Relaxed structures from a DFT study of Si on Al's site near the interface of amorphous Al2O3 on amorphous InGaZn4O7

They can include metastable forms and reference structures, such as a clean host or a free molecule. Learned potentials proposed many of the starting structures, and made any amorphous part.

A periodic cell (Al51Ga11In11O155SiZn44, charge +1), relaxed in r2SCAN:
273
Lattice="11 0 0 0 11 0 0 0 25.5228" pbc="T T T"
O 2.175 0.307 0.007
Al 3.617 1.34 0.05
Zn 3.541 4.36 0.056
Zn 0.548 1.314 0.202
O 5.492 3.862 0.184
O 8.569 7.758 0.19
Al 10.675 4.562 0.347
Zn 2.266 6.939 0.361
Zn 10.523 7.895 0.447
Zn 5.091 8.642 0.393
Ga 6.648 0.501 0.513
O 7.01 9.732 0.588
In 7.572 5.825 0.679
O 3.206 8.825 0.796
Zn 8.619 2.312 1.422
O 2.987 5.582 1.45
O 6.015 7.202 1.443
O 3.94 1.875 1.708
O 10.421 1.553 1.839
O 6.872 1.365 2.125
O 7.755 3.983 2.073
O 10.842 4.46 2.143
O 0.863 7.597 2.098
In 7.746 8.457 2.133
In 5.699 3.186 2.271
Zn 4.46 6.513 2.374
Zn 1.338 5.696 2.571
O 8.695 6.604 2.584
Zn 2.356 8.886 2.62
Zn 10.704 10.895 2.797
O 9.537 9.363 2.982
Ga 3.047 0.948 3.05
O 1.667 10.673 3.051
Zn 0.329 2.772 3.171
O 4.882 4.873 3.319
Zn 10.477 7.673 3.524
In 8.941 4.814 3.643
O 3.797 7.903 3.616
O 6.952 9.582 3.675
Zn 6.321 0.605 3.84
O 2.154 2.422 3.819
O 4.402 10.973 3.816
O 5.461 2.493 4.399
O 1.945 5.459 4.441
Zn 5.243 8.974 4.436
In 3.433 3.847 4.636
Ga 8.654 10.015 4.626
O 10.199 3.368 4.72
O 10.293 0.17 4.808
Zn 5.749 5.764 4.819
O 0.94 8.392 4.84
O 9.947 6.32 5.051
Zn 2.611 7.291 5.06
Zn 1.07 10.35 5.146
O 7.563 5.007 5.281
O 7.67 0.444 5.363
O 6.369 7.39 5.567
Zn 4.328 0.58 5.679
In 0.375 4.838 5.747
O 8.924 8.656 5.85
Zn 9.434 1.585 5.907
Ga 8.142 6.863 5.922
O 4.645 4.667 6.074
O 2.465 0.277 6.161
In 6.454 3.248 6.168
O 5.039 9.777 6.212
In 10.783 7.998 6.585
O 1.819 3.595 6.678
O 3.289 7.719 6.81
Zn 6.649 10.789 6.91
Zn 1.516 1.667 6.983
O 5.419 1.469 7.066
O 8.2 2.47 7.147
Zn 5.385 8.153 7.223
Zn 2.888 9.617 7.341
O 0.574 6.196 7.419
O 0.835 9.502 7.495
O 10.721 1.507 7.609
O 8.702 6.854 7.754
Zn 4.679 5.14 7.932
O 6.237 4.044 8.21
Zn 2.345 6.821 8.189
O 6.773 9.59 8.419
Zn 9.685 2.867 8.529
Ga 1.961 3.843 8.528
O 5.585 6.763 8.528
Zn 4.223 1.21 8.571
Zn 0.076 10.853 8.625
Zn 6.962 2.336 8.76
Zn 7.292 5.627 8.819
O 2.568 2.147 8.938
Zn 10.223 5.736 8.886
O 3.849 10.32 8.907
O 3.119 5.143 9.1
In 8.355 8.474 9.193
O 8.792 4.465 9.328
O 0.408 4.084 9.446
O 9.528 10.14 9.669
O 2.33 7.744 9.827
O 5.687 1.39 9.941
Zn 5.669 10.218 10.028
O 8.538 2.043 10.093
O 10.338 7.153 10.222
O 1.137 0.01 10.288
Zn 5.526 7.303 10.369
O 7.506 7.039 10.453
In 2.819 9.643 10.647
Ga 8.49 0.333 10.737
In 2.143 1.733 11.018
Ga 0.978 7.357 10.95
Ga 8.405 3.712 11.054
Zn 3.55 5.119 11.051
O 4.717 8.843 11.208
O 7.168 10.254 11.29
Ga 5.405 2.451 11.404
O 6.598 3.882 11.366
Zn 0.341 4.41 11.394
Zn 10.76 10.041 11.41
O 3.722 3.243 11.568
O 3.499 0.331 11.783
Zn 8.928 6.895 11.811
O 9.559 4.941 11.877
O 4.899 6.159 11.925
O 1.676 5.875 12.027
O 1.157 8.833 12.02
O 0.628 2.653 12.117
O 9.603 0.37 12.204
Zn 6.405 5.298 12.748
O 9.381 8.596 12.676
Zn 4.798 7.898 12.923
Zn 7.768 9.63 13.034
O 5.654 1.578 13.118
Ga 10.13 1.897 13.079
O 8.489 2.799 13.056
Al 4.089 0.577 13.4
O 7.935 6.158 13.643
Si 2.018 6.167 13.673
Zn 10.974 8.62 13.692
O 3.015 7.477 13.809
Zn 9.282 4.813 13.875
Zn 4.182 3.422 13.981
O 3.133 1.82 14.09
O 6.309 8.355 14.074
Ga 7.036 2.407 14.159
Zn 1.432 2.698 14.194
O 2.618 4.739 14.186
O 0.158 1.186 14.347
O 6.072 4.079 14.312
O 0.599 6.774 14.308
O 4.159 10.009 14.323
O 10.748 3.861 14.466
O 7.183 10.665 14.606
O 1.216 9.643 14.78
Al 2.807 8.906 14.911
Al 7.498 7.31 14.96
Al 5.741 9.801 15.245
Al 0.345 0 15.549
O 7.815 1.904 15.787
O 8.886 7.999 15.778
Al 8.098 0.183 15.998
O 9.702 10.473 15.974
O 4.535 3.27 16.137
Al 5.79 4.803 16.053
O 4.178 5.71 16.073
Al 0.168 6.697 16.08
O 1.644 3.068 16.206
Al 0.029 4.096 16.205
O 6.662 6.417 16.206
Al 2.892 4.397 16.293
O 1.329 5.462 16.442
O 9.827 5.602 16.385
O 5.315 0.215 16.525
O 3.048 8.326 16.528
O 6.175 8.902 16.7
O 7.332 4.2 16.922
O 0.281 8.193 17.038
Al 9.678 8.991 16.956
O 0.928 0.458 17.061
Al 4.839 1.823 17.122
O 9.974 3.111 17.205
Al 1.629 1.922 17.545
Al 8.021 2.639 17.469
Al 8.491 5.392 17.517
Al 3.554 6.416 17.592
O 7.704 10.915 17.719
Al 6.384 7.484 17.804
Al 1.878 8.638 17.83
O 3.304 1.511 17.966
Al 6.034 10.246 17.973
O 3.17 4.664 18.068
O 6.191 2.363 18.195
O 5.045 6.555 18.523
O 7.755 6.626 18.55
O 2.402 7.193 18.651
O 9.495 9.425 18.67
O 2.239 10.006 18.848
O 8.879 1.871 18.918
O 1.125 2.912 18.924
Al 10.237 3.115 19.05
O 9.114 4.575 19.069
O 5.982 8.828 19.101
Al 8.942 0.124 19.201
O 5.102 0.144 19.33
Al 3.341 0.321 19.272
Al 2.515 4.127 19.593
Al 5.754 3.079 19.727
O 6.456 4.676 20.078
O 1.115 5.286 20.073
O 0.72 8.398 20.146
Al 9.992 8.495 20.066
O 3.964 3.053 20.167
Al 8.163 5.629 20.151
Al 5.194 5.901 20.157
O 10.684 0.245 20.269
Al 1.995 6.951 20.36
Al 1.182 10.129 20.434
O 9.33 6.981 20.467
Al 5.044 8.622 20.591
O 7.787 10.837 20.551
O 3.563 5.548 20.679
O 2.456 0.394 20.804
Al 6.126 0.322 20.858
O 10.504 3.041 20.908
O 3.313 8.312 20.995
O 5.967 2.051 21.157
O 5.862 7.145 21.229
Al 0.514 4.383 21.433
Al 10.74 1.444 21.648
O 9.509 9.174 21.647
O 5.312 9.973 21.667
Al 4.343 2.585 21.88
O 2.128 3.783 22.036
O 8.348 5.546 22.029
O 1.815 6.634 22.16
Al 9.018 7.293 22.197
Al 8.425 10.496 22.228
O 0.962 10.036 22.372
O 9.241 1.142 22.527
Al 3.264 5.314 22.534
Al 2.354 0.3 22.59
O 3.982 1.116 22.783
O 4.707 4.06 22.839
Al 2.969 8.056 22.769
O 1.067 1.601 22.92
O 6.85 0.307 23.012
O 10.747 4.815 22.98
O 7.632 7.921 23.039
Al 5.97 7.209 23.12
O 4.202 6.808 23.188
O 10.425 7.487 23.29
O 7.534 3.372 23.415
Al 8.921 4.587 23.356
Al 10.621 9.3 23.389
Al 5.078 10.55 23.398
O 3.26 9.831 23.506
Al 7.903 1.656 23.56
Al 0.8 6.346 23.676
Al 1.629 3.242 23.763
O 8.976 9.949 23.899
Al 6.027 4.205 24.031
O 2.261 5.071 24.106
O 5.752 8.86 24.111
O 6.531 5.865 24.241
O 1.929 7.854 24.245
Al 7.712 8.892 24.566
O 3.011 2.713 24.745
Al 2.121 9.558 25.027
O 5.049 0.405 25.1
O 0.383 3.14 25.104
O 9.061 4.724 25.142
O 0.297 9.536 25.106
O 8.026 1.473 25.288
O 0.337 6.133 25.446

A periodic cell (Al51Ga11In11O155SiZn44, charge +1), relaxed in HSE06:
273
Lattice="11 0 0 0 11 0 0 0 25.5228" pbc="T T T"
Al 3.623 1.343 0.028
Zn 3.564 4.383 0.036
Zn 0.558 1.338 0.169
O 5.515 3.88 0.165
O 8.563 7.753 0.164
Al 10.687 4.58 0.331
Zn 2.232 6.983 0.381
Zn 10.515 7.901 0.421
Zn 5.094 8.638 0.377
Ga 6.647 0.49 0.5
O 7.004 9.722 0.567
In 7.576 5.822 0.667
O 3.207 8.844 0.771
Zn 8.629 2.283 1.406
O 2.997 5.603 1.415
O 6.02 7.197 1.413
O 3.957 1.852 1.689
O 10.443 1.543 1.813
O 6.879 1.353 2.103
O 7.776 3.966 2.051
O 10.866 4.464 2.117
O 0.885 7.59 2.078
In 7.754 8.446 2.099
In 5.728 3.179 2.245
Zn 4.468 6.513 2.353
O 8.665 6.58 2.543
Zn 1.365 5.685 2.556
Zn 2.374 8.898 2.61
Zn 10.743 10.879 2.777
O 9.549 9.349 2.921
O 1.697 10.678 3.034
Ga 3.072 0.946 3.051
Zn 0.343 2.77 3.142
O 4.883 4.859 3.273
Zn 10.492 7.68 3.503
In 8.952 4.805 3.612
O 3.816 7.907 3.595
O 6.972 9.578 3.622
Zn 6.323 0.627 3.846
O 2.182 2.427 3.802
O 4.418 10.998 3.848
O 5.532 2.525 4.353
O 1.971 5.447 4.424
Zn 5.294 8.945 4.417
In 3.458 3.846 4.593
Ga 8.659 9.998 4.567
O 10.216 3.371 4.681
O 10.292 0.146 4.758
Zn 5.768 5.707 4.786
O 0.936 8.367 4.821
O 9.965 6.288 4.994
Zn 2.617 7.303 5.032
Zn 1.026 10.31 5.219
O 7.692 0.411 5.343
O 7.585 4.994 5.251
O 6.353 7.349 5.524
Zn 4.301 0.454 5.74
In 0.395 4.822 5.701
O 8.931 8.608 5.748
Zn 9.419 1.542 5.881
Ga 8.129 6.846 5.86
O 4.647 4.64 6.044
In 6.451 3.222 6.147
O 2.448 0.227 6.216
O 5.142 9.732 6.194
In 10.755 7.942 6.54
O 1.815 3.58 6.657
O 3.26 7.746 6.791
Zn 1.495 1.678 6.911
Zn 6.684 10.762 6.911
O 5.416 1.444 7.049
O 8.188 2.444 7.119
Zn 5.317 8.091 7.176
O 0.555 6.168 7.371
O 0.718 9.527 7.386
O 10.712 1.466 7.543
Zn 2.752 9.567 7.481
O 8.686 6.87 7.689
Zn 4.663 5.092 7.924
O 6.228 4.024 8.169
Zn 2.351 6.764 8.152
Zn 9.695 2.856 8.47
Ga 1.931 3.832 8.509
O 5.554 6.751 8.526
O 6.834 9.638 8.474
Zn 4.218 1.207 8.565
Zn 0.051 10.85 8.61
Zn 6.949 2.312 8.719
Zn 7.259 5.65 8.741
Zn 10.204 5.738 8.856
O 3.848 10.327 8.931
O 2.589 2.179 8.99
O 3.094 5.133 9.05
O 8.742 4.485 9.23
In 8.379 8.444 9.157
O 0.306 3.986 9.31
O 2.195 7.944 9.611
O 9.511 10.129 9.662
O 5.676 1.412 9.938
Zn 5.673 10.195 10.041
O 8.547 2.043 10.068
O 10.3 7.21 10.141
O 1.131 0.014 10.267
O 7.5 7.059 10.437
Zn 5.522 7.278 10.39
Ga 8.482 0.328 10.707
In 2.817 9.653 10.677
Ga 1.01 7.298 10.83
Ga 8.383 3.746 10.919
In 2.124 1.726 11.012
Zn 3.421 5.174 11.155
O 4.686 8.815 11.243
Zn 0.342 4.391 11.297
Zn 10.756 9.96 11.331
O 7.133 10.34 11.341
Ga 5.422 2.464 11.393
O 6.624 3.875 11.389
O 1.629 5.756 11.586
O 3.76 3.27 11.658
O 3.441 0.353 11.842
O 9.533 4.906 11.783
Zn 8.961 6.912 11.762
O 1.18 8.774 11.945
O 4.905 6.159 11.966
O 0.611 2.64 12.12
O 9.621 0.309 12.163
O 9.406 8.572 12.714
Zn 6.434 5.309 12.755
Ga 10.118 1.822 13.011
Zn 4.784 7.874 12.982
Zn 7.811 9.652 13.018
O 5.631 1.621 13.134
O 8.52 2.773 13.124
Al 4.072 0.652 13.436
O 7.989 6.147 13.646
Zn 0.107 8.564 13.608
Zn 9.278 4.723 13.728
Zn 4.177 3.482 13.788
O 3.054 7.531 14.085
O 6.376 8.344 14.111
O 3.106 1.889 14.154
Ga 7.033 2.401 14.175
Zn 1.399 2.797 14.173
O 6.09 4.078 14.326
O 2.66 4.742 14.291
O 0.553 6.777 14.339
O 4.232 10.084 14.334
O 0.064 1.315 14.434
O 10.767 3.993 14.529
Si 2.136 6.264 14.591
O 7.221 10.685 14.605
O 1.24 9.739 14.737
Al 7.62 7.304 14.965
Al 2.857 9.095 14.991
Al 5.814 9.784 15.255
Al 0.316 0.037 15.533
O 7.741 1.907 15.833
O 9.186 7.762 15.843
Al 8.086 0.203 16.024
O 9.675 10.438 15.966
Al 5.917 4.797 16.052
O 4.31 5.645 16.097
Al 0.032 6.866 16.089
O 4.615 3.199 16.185
Al 10.86 3.907 16.24
O 1.854 6.178 16.228
O 6.754 6.427 16.194
O 1.577 3.276 16.322
Al 3.125 4.254 16.307
O 5.358 0.164 16.575
O 3.192 8.641 16.612
O 6.453 8.925 16.696
O 10.181 5.497 16.765
O 0.919 0.558 17.014
O 7.435 4.211 16.957
Al 9.724 9.017 17.004
O 0.35 8.319 17.086
Al 4.881 1.767 17.174
O 9.872 2.958 17.271
Al 7.98 2.584 17.546
Al 3.479 6.388 17.536
Al 1.628 1.979 17.582
Al 8.606 5.351 17.633
O 7.739 0.008 17.767
Al 6.406 7.453 17.785
Al 1.952 8.719 17.851
O 3.304 1.53 17.972
O 3.088 4.666 18.047
Al 6.094 10.241 17.999
O 6.2 2.383 18.237
O 5.03 6.527 18.459
O 7.774 6.6 18.564
O 2.439 7.251 18.652
O 9.471 9.438 18.699
O 2.201 10.086 18.888
O 1.092 2.917 18.971
O 8.812 1.899 19.076
Al 10.205 3.073 19.147
O 5.931 8.807 19.059
O 9.142 4.56 19.174
Al 8.944 0.146 19.266
O 5.115 0.159 19.341
Al 3.348 0.358 19.307
Al 2.519 4.154 19.625
Al 5.762 3.098 19.766
O 6.454 4.697 20.092
O 1.122 5.311 20.076
Al 5.191 5.927 20.111
Al 10.005 8.514 20.089
O 3.968 3.065 20.162
Al 8.155 5.642 20.197
O 0.729 8.425 20.174
O 10.675 0.267 20.281
Al 2.002 6.983 20.351
O 9.316 7.01 20.478
Al 1.18 10.164 20.46
Al 5.033 8.636 20.578
O 7.768 10.8 20.574
O 3.571 5.554 20.651
O 2.457 0.434 20.834
Al 6.127 0.337 20.897
O 10.519 3.039 20.974
O 3.313 8.324 20.991
O 5.954 2.065 21.182
O 5.861 7.16 21.196
Al 0.53 4.4 21.438
Al 10.751 1.436 21.693
O 9.53 9.193 21.665
O 5.296 9.979 21.661
Al 4.319 2.6 21.889
O 2.152 3.788 22.012
O 8.36 5.567 22.047
O 1.832 6.639 22.146
Al 9.03 7.309 22.209
Al 8.418 10.486 22.247
O 0.944 10.093 22.384
O 9.238 1.129 22.537
Al 3.275 5.327 22.516
Al 2.355 0.323 22.618
O 3.983 1.131 22.799
O 4.711 4.072 22.833
Al 2.985 8.056 22.76
O 1.077 1.629 22.944
O 6.841 0.313 22.99
O 10.762 4.84 22.974
O 7.63 7.949 23.009
Al 5.978 7.216 23.094
O 4.217 6.81 23.161
O 10.44 7.501 23.285
O 7.551 3.383 23.402
Al 8.941 4.596 23.358
Al 10.62 9.314 23.389
Al 5.069 10.545 23.395
Al 7.894 1.663 23.546
O 3.261 9.832 23.485
Al 0.819 6.359 23.664
Al 1.646 3.27 23.762
O 8.97 9.949 23.909
Al 6.043 4.22 24.013
O 2.271 5.079 24.079
O 5.749 8.859 24.089
O 6.544 5.878 24.217
O 1.942 7.86 24.224
Al 7.702 8.889 24.556
O 3.018 2.732 24.749
Al 2.124 9.565 25.003
O 5.05 0.397 25.087
O 0.393 3.166 25.086
O 9.071 4.736 25.134
O 0.305 9.533 25.093
O 8.009 1.471 25.265
O 0.344 6.146 25.425
O 2.177 0.321 25.463

A periodic cell (Al51Ga11In11O155SiZn44, charge +1), relaxed in HSE06:
273
Lattice="11 0 0 0 11 0 0 0 25.5228" pbc="T T T"
Al 3.63 1.352 0.03
Zn 3.578 4.391 0.036
Zn 0.57 1.349 0.174
O 5.526 3.885 0.158
O 8.575 7.766 0.168
Al 10.703 4.592 0.332
Zn 2.257 6.971 0.353
Zn 10.531 7.912 0.416
Zn 5.103 8.643 0.361
Ga 6.655 0.504 0.491
O 7.014 9.736 0.564
In 7.587 5.833 0.657
O 3.214 8.843 0.769
Zn 8.63 2.307 1.4
O 3.007 5.613 1.424
O 6.023 7.208 1.412
O 3.966 1.873 1.688
O 10.445 1.567 1.817
O 6.877 1.367 2.097
O 7.784 3.986 2.056
O 10.88 4.484 2.118
O 0.88 7.607 2.097
In 7.755 8.454 2.1
In 5.736 3.203 2.247
Zn 4.474 6.532 2.366
Zn 1.374 5.708 2.57
O 8.671 6.594 2.554
Zn 2.381 8.898 2.6
Zn 10.705 10.902 2.76
O 9.544 9.36 2.94
Ga 3.066 0.972 3.035
O 1.684 10.689 3.037
Zn 0.342 2.8 3.156
O 4.896 4.885 3.295
Zn 10.501 7.697 3.533
In 8.952 4.829 3.631
O 3.801 7.911 3.623
O 6.962 9.577 3.627
O 4.399 0.018 3.843
Zn 6.309 0.638 3.836
O 2.185 2.446 3.805
O 5.529 2.544 4.353
O 1.967 5.459 4.449
Zn 5.292 8.945 4.431
In 3.466 3.866 4.599
Ga 8.648 10.004 4.581
O 10.217 3.401 4.694
O 10.281 0.163 4.764
Zn 5.768 5.732 4.825
O 0.941 8.398 4.872
O 9.974 6.315 5.027
Zn 2.619 7.308 5.084
Zn 1.063 10.355 5.083
O 7.668 0.414 5.339
O 7.588 5.02 5.275
O 6.358 7.376 5.559
Zn 4.247 0.475 5.725
In 0.396 4.84 5.746
O 8.938 8.636 5.782
Zn 9.412 1.544 5.895
Ga 8.138 6.869 5.893
O 4.641 4.65 6.075
O 2.388 0.215 6.217
In 6.437 3.234 6.158
O 5.061 9.738 6.195
In 10.761 7.959 6.591
O 1.777 3.591 6.724
O 3.244 7.7 6.869
Zn 6.623 10.792 6.886
O 5.365 1.456 7.034
Zn 1.503 1.673 7.018
O 8.16 2.428 7.117
Zn 5.308 8.116 7.214
O 0.558 6.171 7.437
Zn 2.764 9.572 7.433
O 10.688 1.46 7.593
O 0.773 9.382 7.618
O 8.712 6.904 7.725
Zn 4.676 5.12 7.966
O 6.252 4.041 8.182
Zn 2.308 6.803 8.281
O 6.747 9.663 8.446
Zn 9.66 2.838 8.483
O 5.607 6.76 8.538
Zn 4.201 1.165 8.571
Ga 1.963 3.836 8.572
Zn 0.045 10.825 8.634
Zn 6.922 2.315 8.739
Zn 7.319 5.639 8.757
O 2.549 2.117 8.935
O 3.817 10.281 8.933
Zn 10.302 5.723 8.989
O 3.135 5.109 9.146
In 8.276 8.486 9.117
O 8.812 4.466 9.246
O 0.431 4.043 9.52
O 9.481 10.091 9.658
O 5.651 1.394 9.933
O 8.524 2.028 10.05
O 2.401 7.656 9.957
Zn 5.651 10.218 10.074
O 1.139 10.964 10.274
O 7.551 7.061 10.428
O 10.485 7.067 10.366
Zn 5.537 7.269 10.403
Ga 8.503 0.328 10.726
In 2.822 9.599 10.688
In 2.13 1.682 10.998
Ga 8.401 3.705 10.952
Zn 3.463 5.111 11.229
Ga 1.11 7.243 11.161
O 4.74 8.822 11.261
Zn 10.737 9.912 11.332
O 7.131 10.367 11.342
Ga 5.39 2.437 11.404
O 6.621 3.836 11.379
Zn 0.401 4.405 11.485
O 3.708 3.189 11.581
O 3.465 0.302 11.825
O 9.548 4.862 11.81
Zn 8.994 6.912 11.782
O 4.934 6.14 11.957
O 9.683 0.346 12.125
O 1.201 8.844 12.054
O 0.68 2.611 12.169
O 1.723 5.776 12.21
O 9.382 8.634 12.675
Zn 6.425 5.258 12.765
Ga 10.159 1.83 13.041
Zn 4.758 7.841 12.986
Zn 7.748 9.619 13.008
O 8.525 2.729 13.083
O 5.613 1.595 13.15
Al 4.071 0.531 13.434
O 7.981 6.15 13.61
Zn 9.253 4.731 13.749
Zn 0.014 8.662 13.679
O 2.966 7.433 13.941
Zn 4.261 3.288 14.025
Si 1.954 6.096 14.108
O 6.376 8.323 14.103
O 3.127 1.716 14.228
Ga 7.069 2.354 14.16
Zn 1.47 2.708 14.184
O 2.716 4.582 14.21
O 0.367 6.774 14.156
O 6.16 4.041 14.342
O 4.21 9.953 14.341
O 0.101 1.25 14.437
O 10.743 3.918 14.459
O 7.211 10.668 14.605
O 1.255 9.668 14.843
Al 7.622 7.289 14.944
Al 2.838 8.898 14.971
Al 5.805 9.758 15.252
Al 0.345 0.014 15.579
O 7.777 1.88 15.815
O 9.167 7.775 15.779
O 1.736 5.988 15.871
Al 8.109 0.173 16.014
O 4.343 5.713 16.033
Al 0.058 6.79 15.957
O 9.695 10.404 15.97
O 4.56 3.254 16.145
Al 5.906 4.801 16.051
Al 10.851 3.892 16.179
Al 2.989 4.453 16.169
O 6.811 6.41 16.206
O 1.558 3.266 16.268
O 5.332 0.166 16.551
O 3.186 8.377 16.599
O 10.13 5.479 16.663
O 6.423 8.919 16.696
O 7.415 4.189 16.962
O 0.351 8.208 17.047
Al 9.743 8.956 16.978
O 0.89 0.574 17.065
Al 4.85 1.797 17.114
O 9.874 2.955 17.239
Al 1.64 2.009 17.542
Al 7.983 2.569 17.523
Al 3.575 6.512 17.465
Al 8.591 5.35 17.588
O 7.736 -0.001 17.751
Al 6.452 7.465 17.792
Al 1.919 8.638 17.846
O 3.3 1.532 17.943
O 3.049 4.777 17.934
Al 6.086 10.253 17.986
O 6.177 2.372 18.196
O 5.074 6.543 18.451
O 7.814 6.61 18.558
O 2.448 7.201 18.643
O 9.484 9.418 18.668
O 2.225 10.041 18.823
O 1.111 2.965 18.919
O 8.82 1.895 19.051
Al 10.217 3.078 19.105
O 9.163 4.564 19.136
O 5.966 8.818 19.063
Al 8.949 0.137 19.238
Al 3.344 0.335 19.248
O 5.105 0.145 19.323
Al 2.519 4.207 19.496
Al 5.751 3.112 19.721
O 3.956 3.13 20.094
O 6.47 4.702 20.067
O 1.146 5.303 20.081
Al 5.212 5.937 20.106
O 0.741 8.416 20.129
Al 10.013 8.505 20.069
Al 8.188 5.633 20.176
O 10.679 0.251 20.253
Al 2.039 6.965 20.346
Al 1.187 10.15 20.414
O 9.34 7 20.476
O 3.583 5.591 20.639
Al 5.051 8.65 20.573
O 7.767 10.816 20.555
O 2.453 0.423 20.777
Al 6.119 0.357 20.87
O 10.553 3.021 20.937
O 3.324 8.341 20.979
O 5.911 2.081 21.14
O 5.874 7.171 21.195
Al 0.581 4.359 21.425
O 9.531 9.192 21.645
Al 10.76 1.422 21.666
O 5.306 9.995 21.654
Al 4.261 2.645 21.84
O 2.204 3.765 22.038
O 8.38 5.558 22.037
O 1.849 6.648 22.142
Al 9.039 7.304 22.199
Al 8.419 10.493 22.223
O 0.955 10.084 22.348
O 9.248 1.133 22.518
Al 3.296 5.342 22.511
Al 2.361 0.325 22.57
Al 2.992 8.074 22.749
O 3.969 1.155 22.756
O 4.726 4.09 22.813
O 1.081 1.621 22.928
O 6.848 0.334 22.978
O 10.797 4.817 22.959
O 7.645 7.941 23.013
Al 5.988 7.225 23.09
O 4.226 6.832 23.16
Al 8.968 4.59 23.346
O 10.451 7.501 23.273
O 7.569 3.387 23.399
Al 10.629 9.317 23.366
Al 5.077 10.573 23.378
Al 7.912 1.666 23.54
O 3.264 9.857 23.479
Al 0.832 6.362 23.651
Al 1.658 3.271 23.765
O 8.976 9.955 23.888
Al 6.054 4.223 23.998
O 2.289 5.095 24.083
O 5.763 8.878 24.08
O 6.547 5.884 24.217
O 1.952 7.876 24.216
Al 7.714 8.899 24.55
O 3.025 2.738 24.753
Al 2.131 9.578 24.999
O 5.058 0.42 25.072
O 0.405 3.173 25.089
O 9.09 4.748 25.125
O 0.311 9.546 25.075
O 8.026 1.476 25.262
O 0.36 6.159 25.419
O 2.187 0.323 25.511
